compound, symmetry, case, functional, remark, result
Mg2PN3, Cmc21, "Cd substituting for P, 25% Cd", TM, -, total spin moment per cell 3 μB; maximum local spin moment 0.545 μB
FeScSi, I4/mmm, "(100) surface, 7.7 Å film", r²SCAN, -, magnetic moment per atom 0.5 μB/atom
SnYMg14, P-6m2, "neutral point defect Va(Mg) (next to 10 Mg and 2 Sn), 32-atom cell", AM05, -, D(E) averaged from about 0.4 eV below to about 0.4 eV above EF 0.533 states/eV per atom
CrNi7, P-6m2, "Cu substituting for Ni (site 1 of 3), 1 in 21", HSE06, -, D(E) averaged from about 0.4 eV below to about 0.4 eV above EF 0.383 states/eV per atom; DOS spin polarization near EF -13.08 %; maximum local spin moment 3.229 μB
wolframite indium tantalate, P2/c, "point defect Pt(Ta), 1 in 4", TM, -, total spin moment per cell 1 μB; maximum local spin moment 0.363 μB
mu-phase Ni6Ta7, -, "(10-11) surface, 8.3 Å film", r²SCAN+rVV10, -, E_surf 3.4 J m⁻²
MoWTa2Se8, P1, "neutral point defect W(Se) (site 5 of 8), 24-atom cell, from the pure elements", TM, doubtful: it includes the strain energy of another functional's geometry, defect formation energy 4.7 eV
GaAuZr4, P4/mcc, -, PET-OMat-S (machine-learned potential), -, atomic volume 21 Å^3/atom
Sn2VTi2S10, C2/m, -, r²SCAN+D3(BJ), -, maximum local spin moment 1.062 μB
AuTa4C2As, P-6m2, -, PBEsol, -, D(E) averaged from about 0.2 eV below to about 0.2 eV above EF 0.356 states/eV per atom; polycrystalline shear modulus in the Voigt-Reuss-Hill approximation 115.7 GPa; isotropic Young's modulus in the Voigt–Reuss–Hill (VRH) scheme 298.1 GPa; elastic modulus C11 367.2 GPa; elastic modulus C12 124.0 GPa; elastic modulus C13 191.5 GPa
GaZn2Au2Sc, P-3m1, -, HISS, -, D(E) averaged from about 0.2 eV below to about 0.2 eV above EF 0.274 states/eV per atom
Zr3HfS6Se2, P2/m, -, rVV10, -, B0 38 GPa
Nb2HfP, Cmcm, "(010) surface, 9.8 Å film", r²SCAN+SOC, -, D(E) averaged from about 0.2 eV below to about 0.2 eV above EF 0.779 states/eV per atom
Ti3HfC2Si2, Pm, "neutral point defect Va(C) (next to 1 Hf and 5 Ti), 32-atom cell, from the pure elements", PBEsol, -, defect formation energy 2.6 eV
Mo8W2Nb, C2/m, "(001) surface, 11.9 Å film", r²SCAN+SOC, -, electron work function 4.0 eV
ZnSnSe2, Pmmn, "neutral point defect Va(Se) (4-fold site), 32-atom cell", HSE06, -, calculated maximum bandgap in the neighbourhood of the Fermi energy 0.390 eV; calculated energy separation between the highest filled and lowest empty states 0.390 eV